Calculated properties

- N2 Sc1 Ta1 (P63/mmc): DFT (r2SCAN) density 9.83 g/cm³, cohesive energy (E_coh) 7.26 eV per atom
- Cs2 Ge4 Mg1 (F-43m), start: HSE06: G0W0 from HSE06 minimum direct energy gap Eg from HSE06-based G₀W₀ 2.00 eV, excess of the smallest direct quasiparticle bandgap over the fundamental one in one-shot GW from HSE06 0.04 eV
- Fe5 O14 Ti3 (Cm), double counting: following, kelvin: 600: PBEsol+DMFT at 600 K proportion of states on the magnetic ions at that gap's poorer edge 8 %
- Cr1 Ir3 (P63/mmc), spin polarization neglected: DFT (r2SCAN) incompressibility 363 GPa